Computed values

r2SCAN predicts that rhombohedral Sn4AuPd2 [R-3m] has a resistivity times mean free path along worst axis of 18.8 ×10⁻¹⁶ Ω m².